Simulation summary

formula & system & theory & remark & electronic energy of the singlet relative to the triplet [eV] \\
\hline
gaseous MoOCl⁻ & triplet, anion of: chlorooxomolybdenum & B2GP-PLYP-D3(BJ)//ωB97X-D3(BJ) & the singlet is spin-contaminated, so the true gap is probably about twice this; a ground state's spin is unsure & 0.30 \\
gaseous Cp⁺ & triplet, cation of: cyclopentadienyl radical & B2GP-PLYP-D3(BJ)//ωB97X-D3(BJ) & the singlet is spin-contaminated, so the true gap is probably about twice this & 0.35 \\
gaseous V(NMe2)3 & name: tris(dimethylamido)vanadium & r2SCAN-D4//ωB97X-D3(BJ) & the singlet is spin-contaminated, so the true gap is probably about twice this & 0.43 \\
gaseous Mo(MeCp)⁺ & triplet, cation of: (methylcyclopentadienyl)molybdenum & PBE0-D3(BJ)//ωB97X-D3(BJ) & the singlet is spin-contaminated, so the true gap is probably about twice this & 0.31 \\
gaseous IrCl(OH)⁻ & triplet, anion of: chloro(hydroxo)iridium & ωB97M-V//ωB97X-D3(BJ) & the singlet is spin-contaminated, so the true gap is probably about twice this & 0.36 \\
gaseous RuMe2 & name: dimethylruthenium & PBE0-D3(BJ)//ωB97X-D3(BJ) & the singlet is spin-contaminated, so the true gap is probably about twice this & 0.35 \\
gaseous WOBr⁻ & triplet, anion of: bromooxotungsten & PBE0-D3(BJ)//ωB97X-D3(BJ) & the singlet is spin-contaminated, so the true gap is probably about twice this; a ground state's spin is unsure & 0.27 \\
gaseous Nb(O)H2⁻ & triplet, anion of: dihydridooxoniobium & ωB97M-V//ωB97X-D3(BJ) & the singlet is spin-contaminated, so the true gap is probably about twice this & 0.22 \\
gaseous IrI4⁻ & triplet, anion of: iridium tetraiodide & B2GP-PLYP-D3(BJ)//ωB97X-D3(BJ) & a ground state's spin is unsure & -0.05 \\
gaseous Rh(OH) & name: hydroxorhodium & r2SCAN-D4//ωB97X-D3(BJ) & the singlet is spin-contaminated, so the true gap is probably about twice this & 0.27 \\
gaseous IrOCl4⁻ & triplet, anion of: tetrachlorooxoiridium & PBE0-D3(BJ)//ωB97X-D3(BJ) & the singlet is spin-contaminated, so the true gap is probably about twice this & 0.28 \\
gaseous Co(MeCp)(CO) & name: carbonyl(methylcyclopentadienyl)cobalt & r2SCAN-D4//ωB97X-D3(BJ) & the singlet is spin-contaminated, so the true gap is probably about twice this & 0.45 \\
gaseous GaS⁺ & triplet, cation of: gallium monosulfide & r2SCAN-D4//ωB97X-D3(BJ) & the singlet is spin-contaminated, so the true gap is probably about twice this & 0.19 \\
gaseous Co(C2H4)⁻ & triplet, anion of: (ethylene)cobalt & PBE0-D3(BJ)//ωB97X-D3(BJ) & the singlet is spin-contaminated, so the true gap may differ much; a ground state's spin is unsure & 0.26 \\
gaseous PbF⁻ & triplet, anion of: lead monofluoride & PBE0-D3(BJ)//ωB97X-D3(BJ) & the singlet is spin-contaminated, so the true gap is probably about twice this & 0.23 \\
gaseous MoS2 & name: molybdenum disulfide & ωB97M-V//ωB97X-D3(BJ) & the singlet is spin-contaminated, so the true gap is probably about twice this & 0.28 \\
gaseous Si(OMe)⁻ & triplet, anion of: methoxosilicon & ωB97M-V//ωB97X-D3(BJ) & the singlet is spin-contaminated, so the true gap is probably about twice this & 0.21 \\
gaseous Co(allyl) & name: (allyl)cobalt & PBE0-D3(BJ)//ωB97X-D3(BJ) & the singlet is spin-contaminated, so the true gap is probably about twice this & 0.51 \\
gaseous Sb(OEt) & name: ethoxoantimony & r2SCAN-D4//ωB97X-D3(BJ) & the singlet is spin-contaminated, so the true gap is probably about twice this & 0.25 \\
gaseous ZrI3⁻ & triplet, anion of: zirconium triiodide & PBE0-D3(BJ)//ωB97X-D3(BJ) & the singlet is spin-contaminated, so the true gap may differ much; a ground state's spin is unsure & 0.20 \\
gaseous RhBr4⁻ & triplet, anion of: rhodium tetrabromide & ωB97M-V//ωB97X-D3(BJ) & a ground state's spin is unsure & 0.10 \\
gaseous SnH⁻ & triplet, anion of: tin monohydride & r2SCAN-D4//ωB97X-D3(BJ) & the singlet is spin-contaminated, so the true gap is probably about twice this & 0.20 \\
gaseous Fe(CO)3(PH3) & name: tricarbonyl(phosphine)iron & PBE0-D3(BJ)//ωB97X-D3(BJ) & a ground state's spin is unsure & 0.47 \\
gaseous TaO⁻ & triplet, anion of: tantalum monoxide & B2GP-PLYP-D3(BJ)//ωB97X-D3(BJ) & the singlet is spin-contaminated, so the true gap is probably about twice this; spin-contaminated & 0.20 \\